Calculated properties

Q: What does DFT (r2SCAN) give for ordered Ba0.5Sr1.5ScGaO5 (Ama2, No. 40)?
A: The electronic contribution to the dielectric constant from r2SCAN is 3.53.

Q: What does DFT (r2SCAN) give for Si2P2S (Cmc2_1, No. 36)?
A: The electronic contribution to the dielectric constant from r2SCAN is 8.56.

Task: estimate the DFT (r2SCAN) result for SrTe3O8 (P4_2/m, No. 84).
Answer: electronic contribution to the dielectric constant from r2SCAN 4.69

Q: What does DFT (r2SCAN) give for Mg3GeSb4(BF4)4F18 (P1, No. 1)?
A: The electronic contribution to the dielectric constant from r2SCAN is 2.23.

Q: What does DFT (r2SCAN) give for NaSiB3 (R-3m, No. 166)?
A: The electronic contribution to the dielectric constant from r2SCAN is 7.18.

Task: estimate the DFT (r2SCAN) result for Cs8Zn3BeTi4O16 (C2, No. 5).
Answer: electronic contribution to the dielectric constant from r2SCAN 3.41

Q: What does DFT (r2SCAN) give for Cs2RbGaOS2 (P2_1/c, No. 14)?
A: The electronic contribution to the dielectric constant from r2SCAN is 3.39.

Q: What does DFT (r2SCAN) give for InGeSiAs (Pmn2_1, No. 31)?
A: The electronic contribution to the dielectric constant from r2SCAN is 13.26.

Task: estimate the DFT (r2SCAN) result for NH4In8(PH4)I10 (P1, No. 1).
Answer: electronic contribution to the dielectric constant from r2SCAN 6.65

Q: What does DFT (r2SCAN) give for Cs2SmReN4 (P21/m)?
A: The electronic contribution to the dielectric constant from r2SCAN is 4.68.

Task: estimate the DFT (r2SCAN) result for Ba2Sr2P2O (I4/mmm, No. 139).
Answer: electronic contribution to the dielectric constant from r2SCAN 6.88

Task: estimate the DFT (r2SCAN) result for chalcopyrite-type ZGP.
Answer: electronic contribution to the dielectric constant from r2SCAN 10.57
In the lab, it shows an electronic permittivity of 10.07 (chalcopyrite).

Q: What does DFT (r2SCAN) give for Mg2PbAs2 (P-3m1, No. 164)?
A: The electronic contribution to the dielectric constant from r2SCAN is 15.00.

Q: What does DFT (r2SCAN) give for copper(I) dicyanamide (CuC2N3) (Cmcm, No. 63)?
A: The electronic contribution to the dielectric constant from r2SCAN is 4.40.

Task: estimate the DFT (r2SCAN) result for NaVCl6 (C2/c, No. 15).
Answer: electronic contribution to the dielectric constant from r2SCAN 5.91

Q: What does DFT (r2SCAN) give for CoFe3IrS13 (P2_1, No. 4)?
A: The electronic contribution to the dielectric constant from r2SCAN is 13.48.

Task: estimate the DFT (r2SCAN) result for K2TaSbO6 (P23).
Answer: electronic contribution to the dielectric constant from r2SCAN 3.38

Task: estimate the DFT (r2SCAN) result for LiSr4CeCd4As7 (R3m, No. 160).
Answer: electronic contribution to the dielectric constant from r2SCAN 11.45

Task: estimate the DFT (r2SCAN) result for PbTi3O7 (P21/m).
Answer: electronic contribution to the dielectric constant from r2SCAN 5.88

Task: estimate the DFT (r2SCAN) result for calcite-type aluminium orthoborate (R-3c, No. 167).
Answer: electronic contribution to the dielectric constant from r2SCAN 3.04

Task: estimate the DFT (r2SCAN) result for rock-salt lithium fluoride.
Answer: electronic contribution to the dielectric constant from r2SCAN 1.99
As measured, it has an electronic permittivity of 1.9 (table mostly at 300 K).

Task: estimate the DFT (r2SCAN) result for Zn4Sn3O10 (C2/m).
Answer: electronic contribution to the dielectric constant from r2SCAN 4.18

Q: What does DFT (r2SCAN) give for LiInSi2N4 (I-4, No. 82)?
A: The electronic contribution to the dielectric constant from r2SCAN is 4.70.

Task: estimate the DFT (r2SCAN) result for BiAsO3 (P2_1/c, No. 14).
Answer: electronic contribution to the dielectric constant from r2SCAN 5.05